First-principles data

PBE predicts that tetragonal NbDyS4 [No. 119] has a density of states within about 0.2 eV of the Fermi level of 2.184 states/eV per atom, a spin polarisation near the Fermi level of -96.79 % and a largest spin moment on one atom of 4.861 μB. revPBE gives L12 Cu3Pd [No. 221] a density of states within about 0.2 eV of the Fermi level of 0.379 states/eV per atom and a mean Fermi velocity of 6.252 10⁵ m/s. LDA+U gives tetragonal VTiCa2O6 [No. 123] a density of states within about 0.2 eV of the Fermi level of 0.157 states/eV per atom, a spin polarisation near the Fermi level of 99.99 % and a largest spin moment on one atom of 1.019 μB. optB88-vdW gives trigonal Sn2CuAu [No. 164] (+3% [0001] uniaxial strain) a density of states within about 0.2 eV of the Fermi level of 0.352 states/eV per atom, a mean Fermi velocity of 10.88 10⁵ m/s and a uniaxial stress, positive in tension of 2.609 GPa. PBE gives tetragonal Li2CuF3 [No. 139] a density of states within about 0.2 eV of the Fermi level of 0.131 states/eV per atom. r2SCAN predicts that orthorhombic Sn2Ag3Au3 [No. 25] has a density of states within about 0.2 eV of the Fermi level of 0.256 states/eV per atom. LDA predicts that monoclinic FeCrI4 [No. 8] has a density of states within about 0.2 eV of the Fermi level of 1.191 states/eV per atom, a spin polarisation near the Fermi level of -18.97 % and a largest spin moment on one atom of 3.561 μB. revTPSS gives orthorhombic MoWO5 [No. 38] (+3.6% equibiaxial strain in (001)) a density of states within about 0.2 eV of the Fermi level of 0.477 states/eV per atom.